Simulation summary

| Crystal | Symmetry | System | Theory | Remark | Result |
|---|---|---|---|---|---|
| hydroxylated α-Al2O3(0001) surface with 15.3 bridging OH groups per nm² | - | N atom (in a molecule with no bond to the surface; bonded to 2 C and Mo; one of 2 alike) of intact adsorbed Mo(NtBu)2(NMe2)2, adsorbed at an areal density of 0.73/nm² | HSE06 ΔSCF on r2SCAN+rVV10 geometries | its lab check passed, but had no case like this | core-level N 1s binding energy (from the vacuum level of the adsorbate-free surface, calibrated to one measured line) 402.44 eV |
| (101)-oriented alpha-cristobalite SiO2 with 4.9 Q3 Si-OH surface sites per nm² | - | band of the O-H stretch of hydrogen-bonded OH bonded to Si (one mode per cell) at the reacting site after the step O-HfCl(OH)2* + H2O → O-Hf(OH)3* + HCl (earlier: HfCl4 binds at O-H and loses Cl as HCl, then H2O replaces the grafted group's Cl with OH, releasing HCl (twice)), 1.6 nm² per periodic cell | DFT-PBEsol | not checked against measurements; the product may have lower forms | infrared intensity (per cell, field normal to the surface) 240 km/mol |
| splitting of surface-bound SiH2I2 into adsorbed SiH2I and one iodine adatom on the silicon-terminated (10-12) face of NbSi2 precovered with 16.3 fluorine atoms per square nanometer | - | slab cell with a surface area of 1.53 nm² | optB88-vdW//rev-vdW-DF2 | the same calculation in rev-vdW-DF2 missed its lab check on clean surfaces' barriers; the layer has a lower arrangement that the search missed; the surface itself rearranges; the layer rearranges into a higher form than its reference, and a lower one may exist; may include a further rebuilding of the surface; only an estimate, as no saddle converged | energy of the transition state relative to the gas-phase reactant 1.79 eV |
| bare Ru(0001) | - | band of the C-H stretch of CH3 bonded to N (the 3rd highest in wavenumber of 4 such; 3 modes per cell) at the reacting site after the step Ti(NMe2)4 → Ti(NMe2)3* + NMe2*, 1.0 nm² cell | r2SCAN+rVV10 | the product may have lower forms | mean length of the stretching bonds 1.107 Å; Cartesian force constant between the bond's two atoms (along the bond) 25.9 eV/Å² |
| Rh(CH2CHCH2)(CO) adsorbed on Al/Rh-terminated RhAl(110) precovered with 4.0 Al(CH3) per nm² | - | 1.01 nm² cell | r2SCAN+rVV10//rev-vdW-DF2 | the same calculation in rev-vdW-DF2 missed its lab check on clean surfaces | formation energy (against Rh(s), CH4(g), H2O(g) and H2(g)) 3.85 eV; change in adsorption energy from the clean surface (positive if weaker) 0.03 eV |
| amorphous InGaZnO4 surface with 6.9 OH groups per nm² | - | those unreacted O-H bonds that were held in place (3 per cell) around the step O-H* + WF6 → O-WF5* + HF, 1.2 nm² per periodic cell | finite-field PBEsol | not checked against measurements; one small patch, and a learned potential made the glass; the product may have lower forms; each bond is taken as a local mode | summed infrared intensity of their stretches (after the step, field normal to the surface) 57 km/mol |
| the gas-phase dissociative ionization e⁻ + BH(tBu)2 → BH(tBu)⁺ (rearranged) + tBu + 2 e⁻ | - | - | PBE0-D3(BJ)//ωB97X-D3(BJ) | not checked against measurements | thermochemical threshold energy at 0 K 9.53 eV |
| rhombohedral BaTiO3 | R3m | Ca on Ba's site | DFT-r2SCAN | - | distance from the Ca atom to its nearest neighbour, O (charge +2) 2.38 Å; displacement of the Ca atom from the lattice site (charge +2) 0.34 Å |
| amorphous SiC:H dielectric whose H atomic fraction is 42% (represented by Si40C44H60) | - | reaction Si-C + CH3OH → Si-OCH3 + H-C of one molecule with one Si-C bond, 3-bond average, typical sites | PBE0-D3(BJ) on r2SCAN+rVV10 geometries | the same calculation in r2SCAN+rVV10 missed its lab check on reaction energies; the glass is a bond-switching model | reaction energy (from the free gas and the empty glass, negative if favourable) 1.03 eV |
| amorphous phase of In-Ga-Zn-O with 2:1:2 cation stoichiometry | - | O atom (bonded to 1 In, 1 Ga and 2 Zn; 3.94 Å from the defect) at interstitial H (charge -1; as a hydroxyl; nearest metals Zn at 2.5 Å, In at 2.7 Å, In at 2.8 Å, In at 3.0 Å and Zn at 3.1 Å) | LAK on r2SCAN geometries | such values missed their lab check; a learned potential made the glass; metals trap two of the electrons, and in HSE06 such forms are almost never as stable as charge +1; includes a lasting rearrangement of the glass | quadrupole coupling C_Q of ¹⁷O 1.51 MHz |
| ferroelectric LiNbO3 | #161 | Gd_{Li} center, chemical potentials referenced to the elemental phases | r2SCAN with HSE06 band edges | the guest's 4f shell is frozen; not checked against measurements | formation energy with Fermi level in mid gap -4.49 eV; most stable charge with Fermi level in mid gap 2 e |
| hydrogen-terminated Ge(001)-2×1 surface | - | reaction SnCl2(g) + H* → SnHCl2* (insertion in a surface bond) at a surface Ge atom, in-plane supercell area 2.56 nm² | transition-state theory on HSE06-D3(BJ)//r2SCAN+rVV10 with a ωB97M-V cluster correction | not checked against measurements; a lower path may exist | log10 of the rate of crossing the barrier in s⁻¹ (from the gas at 1 Torr, per free site, 300 °C) -5.9; log10 of the rate of crossing the barrier in s⁻¹ (from the gas at 1 Torr, per free site, 400 °C) -4.8; log10 of the rate of crossing the barrier in s⁻¹ (from the gas at 1 Torr, per free site, 500 °C) -3.9; log10 of the rate constant of crossing the barrier in s⁻¹ (from the adsorbed state, 300 °C) -0.9; log10 of the rate constant of crossing the barrier in s⁻¹ (from the adsorbed state, 400 °C) 1.2; log10 of the rate constant of crossing the barrier in s⁻¹ (from the adsorbed state, 500 °C) 2.7 |
| bare rutile GeO2(110) | - | ordered monolayer of C6H6O (R-OH → RO* + H*, R = phenyl, H* on a surface anion), 4.2 molecules per nm², 3 per cell | optB88-vdW on rev-vdW-DF2 geometries | this kind of calculation missed its lab check; sensitive to the slab's thickness; such changes were mostly too negative; protons moved, so the layer isn't quite the equation's product | change in work function on coating (the step in the vacuum level, with no band bending) -1.60 eV |
| clean Ni(111) single-crystal surface | - | ordered monolayer of the phosphonic acid C6H7O3P (R-PO(OH)2 → RPO3* + H2, R = phenyl), grafting density 3.85 molecules/nm², 2 per simulation cell | BEEF-vdW on rev-vdW-DF2 geometries | not checked against measurements; uncertain by about 0.2 μB | change in the ferromagnetic slab's spin moment on coating 0.5 μB per molecule |
| a-InZnO (In:Zn = 1:2) | - | Zn atom (bonded to 4 O at 1.99 to 2.04 Å) (the higher in coupling of 2 such), sample 5, generated by quenching, no defect introduced | LAK on r2SCAN geometries | such values missed their lab check; a learned potential made the glass | quadrupole coupling C_Q of ⁶⁷Zn 17.8 MHz |
| w-Al0.75Sc0.25N with 6.25% Zr and 2.08% compensating vacancies on the cation sublattice | - | ε = +2% (biaxial), (0001) film, Al32Sc12Zr3N48 SQS supercell, collective wurtzite-to-wurtzite inversion via the layered-hexagonal geometry | r2SCAN+rVV10 | this method missed its lab check; real films switch at far lower fields | intrinsic coercive field from the path's steepest slope (forward) 13.0 MV/cm; intrinsic coercive field from the path's steepest slope (backward) 12.2 MV/cm |